First-principles data

## Si substituting for Mo at the coincidence interface of tetragonal MoSi2(110) with N-terminated wurtzite AlN(000-1), most stable site, one antisite atom per 0.71 nm², matched at 4:9 surface cells, rotated by 0.1°, AlN strained by -2.8% and -3.1%
DFT (r2SCAN) results
remark: an idealized interface, with no sites tried inside the AlN
distance from the Si antisite atom to the nearest N atom: 1.79 angstrom
d_min(Si-Si) from the antisite atom: 2.46 angstrom
Bader charge on the Si antisite atom: 0.70 e
Voronoi cell volume of the Si antisite atom: 12.3 Å³